Computed values

monoclinic Sc4Mn2Fe2Si3Ge in #6 (+3% biaxial strain parallel to (010)) was studied in vdW-DF2, where its N(E) within ~0.4 eV of E_F equals 0.907 states/eV per atom, its degree of spin polarisation around E_F equals -5.91 % and its largest single-site spin moment (m_max) equals 2.204 μ_B.
Mg3CdHfO6 in R3m was studied in DFT-PBEsol, where its N(E) within ~0.4 eV of E_F equals 0.291 states/eV per atom.
orthorhombic VSn2 intermetallic in #70 was studied in DFT-PBEsol, where its N(E) within ~0.4 eV of E_F equals 0.692 states/eV per atom.
monoclinic Y4Hf2As5P in #8 (-1.2% [010] uniaxial strain) was studied in BEEF-vdW, where its N(E) within ~0.4 eV of E_F equals 0.289 states/eV per atom.
triclinic zinc copper aluminum selenide ZnCu2Al2Se6 in #1 was studied in TM, where its N(E) within ~0.4 eV of E_F equals 0.478 states/eV per atom.
trigonal tantalum niobium molybdenum carbide TaNb6MoC4 in #156 was studied in OFR2, where its N(E) within ~0.4 eV of E_F equals 0.433 states/eV per atom.
Within DFT-r2SCAN, tetragonal LiTiPtGa intermetallic in #129 is found to have a N(E) within ~0.4 eV of E_F of 0.407 states/eV per atom and an energy relative to the F-43m ordering of 304.9 meV atom⁻¹.
Within MS0, Ni9ZnSb2 in P4/mmm is found to have a N(E) within ~0.4 eV of E_F of 0.563 states/eV per atom, a degree of spin polarisation around E_F of -19.14 % and a largest single-site spin moment (m_max) of 0.686 μ_B.
HfW4Si3C8 in P3m1 (-1.5% biaxial strain in the (0001) plane) was studied in DFT-r2SCAN, where its N(E) within ~0.4 eV of E_F equals 0.387 states/eV per atom, its strain energy equals 7.481 meV atom⁻¹ and its half-trace of the in-plane stress tensor (compression negative) equals -6.623 GPa.
Within DFT-HSE06, Fe2Au5Si in Pbam (remark: not the ground state) is found to have a N(E) within ~0.4 eV of E_F of 0.302 states/eV per atom, a degree of spin polarisation around E_F of -22.68 % and a largest single-site spin moment (m_max) of 3.330 μ_B.
orthorhombic nickel germanide NiGe2 in #64 ([100], [010] shear strain component = +0.75%) was studied in vdW-DF-cx, where its N(E) within ~0.4 eV of E_F equals 0.369 states/eV per atom.
Within MVS, orthorhombic barium manganese oxide Ba3Mn2O7 in #44 is found to have a N(E) within ~0.4 eV of E_F of 0.249 states/eV per atom, a degree of spin polarisation around E_F of 80.40 % and a largest single-site spin moment (m_max) of 2.980 μ_B.
Within r2SCAN+D3(BJ), NbTe2 in Pa-3 is found to have a N(E) within ~0.4 eV of E_F of 1.231 states/eV per atom and a ΔE (vs. C2/m phase) of 406.4 meV atom⁻¹.
CoAuAgIn in I-4m2 (at 3 GPa) was studied in AM05, where its N(E) within ~0.4 eV of E_F equals 0.802 states/eV per atom and its largest single-site spin moment (m_max) equals 1.123 μ_B.
Within DFT (LDA), hexagonal Laves phase TaCr2 is found to have a N(E) within ~0.4 eV of E_F of 1.061 states/eV per atom.
cubic NaIn3 intermetallic in #221 was studied in DFT-r2SCAN, where its N(E) within ~0.4 eV of E_F equals 0.409 states/eV per atom, its G_Hill equals 17.46 GPa, its isotropic Young's modulus in the Voigt–Reuss–Hill (VRH) scheme equals 44.86 GPa, its elastic stiffness constant C11 equals 54.83 GPa, its elastic stiffness constant C12 equals 24.78 GPa and its elastic stiffness constant C44 equals 19.29 GPa.
Within DFT-PBEsol, Zn5NiSe8 in F-43m is found to have a N(E) within ~0.4 eV of E_F of 0.694 states/eV per atom.
Within DFT-r2SCAN, orthorhombic ruthenium palladium iridium silicide RuPd3Ir2Si3 in #38 is found to have a N(E) within ~0.4 eV of E_F of 0.615 states/eV per atom.
orthorhombic titanium chromium niobium oxide TiCr2NbO8 in #21 (under an applied pressure of 6 GPa) was studied in DFT-PBEsol, where its N(E) within ~0.4 eV of E_F equals 0.302 states/eV per atom, its degree of spin polarisation around E_F equals 97.58 % and its largest single-site spin moment (m_max) equals 2.331 μ_B.
Within DFT-PBEsol, LuNi6Se8 in Fm-3m (on the lattice of LuCu6Se8) is found to have a N(E) within ~0.4 eV of E_F of 1.095 states/eV per atom.
Zr4S6SeTe in P3m1 was studied in r2SCAN+rVV10, where its N(E) within ~0.4 eV of E_F equals 0.230 states/eV per atom.
Within SCAN+rVV10, orthorhombic bismuth selenide BiSe2 in #72 is found to have a N(E) within ~0.4 eV of E_F of 0.255 states/eV per atom.
As measured, GaSb (zincblende, F-43m) has a shear modulus of 35.4 GPa (isotropic polycrystal average) and a Young's modulus of 88 GPa (isotropic polycrystal average). Within optPBE-vdW, cubic gallium antimonide GaSb in #205 is found to have a N(E) within ~0.4 eV of E_F of 0.218 states/eV per atom, a G_Hill of 25.60 GPa, an isotropic Young's modulus in the Voigt–Reuss–Hill (VRH) scheme of 63.69 GPa, an elastic stiffness constant C11 of 73.90 GPa, an elastic stiffness constant C12 of 25.23 GPa and an elastic stiffness constant C44 of 26.48 GPa.
Within r2SCAN+rVV10, rhombohedral manganese chromium iron silicide Mn3Cr5Fe3Si5 in #160 (remark: doubtful: the cells may be in different spin or electronic states, so their differences needn't come from the stated change) is found to have a N(E) within ~0.4 eV of E_F of 0.572 states/eV per atom.
PtNi3Ge2 in P3m1 was studied in DFT (LDA), where its N(E) within ~0.4 eV of E_F equals 0.523 states/eV per atom.
Hf4CoP in P4/mcc (-1.5% uniaxial strain along [001]) was studied in optB88-vdW, where its N(E) within ~0.4 eV of E_F equals 0.885 states/eV per atom.
In9SnBi2 in P4/mmm (+0.5% biaxial strain in the (001) plane) was studied in r2SCAN-L, where its N(E) within ~0.4 eV of E_F equals 0.511 states/eV per atom.
orthorhombic Ge2Si11C in #44 (under an applied pressure of 3 GPa) was studied in SCAN+rVV10, where its N(E) within ~0.4 eV of E_F equals 0.044 states/eV per atom.
V3WTi2C6 in C2/m (on the lattice of Nb3WTi2C6) was studied in TASK, where its N(E) within ~0.4 eV of E_F equals 0.466 states/eV per atom.
Within DFT (LDA), monoclinic Mo4Pd5Pt3 intermetallic in #5 is found to have a N(E) within ~0.4 eV of E_F of 0.652 states/eV per atom.
Within AM05, rhombohedral MgMnRu2 intermetallic in #166 is found to have a N(E) within ~0.4 eV of E_F of 1.113 states/eV per atom and a largest single-site spin moment (m_max) of 2.368 μ_B.
Within DFT-r2SCAN, BaCaY2O8 in Cm is found to have a N(E) within ~0.4 eV of E_F of 0.844 states/eV per atom.